First-principles data

formula & space group & case & theory & calculated band gap [eV] & expt. \\
\hline
CaAsH & R3m, rhombohedral & - & DFT-r2SCAN & 0.8 & - \\
CaMnO2 & Pmmm & 3 + 3 superlattice & DFT-r2SCAN & 1.2 & - \\
silicon phosphide & - & atomically thin sheet, double layer, 180° relative rotation, P facing a hollow of the other layer & HSEsol & 1.6 & - \\
MgPtGa & P6₃/mmc, hexagonal & - & HSE12 & 0.0 & - \\
TaRh & P4/mmm, tetragonal & - & DFT-HSE06 & 0.0 & TaRh (phase not stated): band gap 0 eV (a metal, no gap) \\
ordered Mg₀.₅Zn₀.₅Se & Cmmm, orthorhombic & 1:1 superlattice & HSE12 & 3.2 & - \\
titanium dioxide & I4₁/amd, tetragonal & - & GLLB-SC & 5.7 & TiO2 (phase not stated): band gap 3.2 eV (bulk) \\
Y₂CuAgO₄ & P-6m2, hexagonal & 1:1 superlattice & DFT-HSE06 & 3.4 & - \\
MgSnSi₂O₆ & - & atomically thin sheet, parallel-stacked bilayer, Sn on top of Mg & DFT-r2SCAN & 2.0 & - \\
Hf₂Zr₂C & P4/mmm, tetragonal & 1:1 superlattice & DFT-PBEsol & 0.0 & - \\
Co2AgAl & P4/mmm & - & DFT-HSE06 & 0.0 & - \\
MoPt₂ & I4/mmm, tetragonal & - & HSE03 & 0.0 & - \\
HgAs₂ & P6₃/mmc, hexagonal & - & mBEEF & 0.0 & - \\
SrLi₂O₂ & I4₁/amd, tetragonal & - & rSCAN & 3.7 & - \\
Lu₄Sb₂BiAs & R-3m, rhombohedral & 2:2 superlattice & SOGGA11 & 0.0 & - \\
Ni3HgGa2 & P4/mmm & - & v2-sregTM & 0.0 & - \\